DFT results

orthorhombic thallium tin sulfide (Tl2SnS2) in Fddd, orthorhombic by GGA-PBEsol => ΔEf -0.3 eV per atom
orthorhombic sodium silver palladium telluride (Na7AgPd4Te8) in Pmn21, orthorhombic by r²SCAN => ΔEf -0.7 eV per atom
triclinic GeV2S7 in P1, triclinic by r²SCAN+rVV10 => ΔEf -0.7 eV per atom
tetragonal intermetallic Ti2CrZnAl4 in P4/mmm, tetragonal by GGA-PBEsol => ΔEf -0.3 eV per atom
AlVO4-type aluminium phosphate in P-1, triclinic by r²SCAN => ΔEf -2.8 eV per atom; vs expt.: AlPO4 (α, berlinite): formation enthalpy -1733.8 kJ/mol (298.15 K)
ScGeBO5 in C2/c by r²SCAN+rVV10 => ΔEf -2.7 eV per atom
MgBe6C2N2 in R-3m by r²SCAN => ΔEf -0.7 eV per atom
hexagonal intermetallic HfTaFe6 in P-6m2, hexagonal by r²SCAN => ΔEf -0.1 eV per atom
trigonal InGeTe3 in P-31m, trigonal by r²SCAN+rVV10 => ΔEf -0.3 eV per atom
monoclinic chromium vanadium telluride (CrVTe4) in P2/m, monoclinic by r²SCAN+rVV10 => ΔEf -0.4 eV per atom
monoclinic Sr2IrSiSe6 in P21, monoclinic by r²SCAN => ΔEf -1.2 eV per atom
orthorhombic manganese iron sulfide (MnFe2S4) in Pmn21, orthorhombic by r²SCAN => ΔEf -0.7 eV per atom